First-principles data

crystal; symmetry; theory; remark; Pugh ratio (K/G); longitudinal speed of sound [km s⁻¹]; speed of sound (transverse waves) [km s⁻¹]; average sound speed v_avg [km s⁻¹]; θ_Debye [K]; κL,min [W/mK]
CrSnMoO6; P42nm; r2SCAN+U; -; 2.04; 7.92; 4.31; 4.81; 642; 1.9
NbWFe4; P-3m1, trigonal; DFT-r2SCAN; metallic, and in good metals electrons carry most of the heat; 1.94; 5.73; 3.17; 3.53; 444; 1.2
Ca2Rh4ZnAs3; P-4m2, tetragonal; DFT-r2SCAN; metallic, and in good metals electrons carry most of the heat; 3.39; 4.96; 2.28; 2.57; 294; 0.78
ZrRh4Zn2In; P4/mmm; DFT-r2SCAN; metallic, and in good metals electrons carry most of the heat; 2.46; 5.28; 2.71; 3.04; 366; 0.98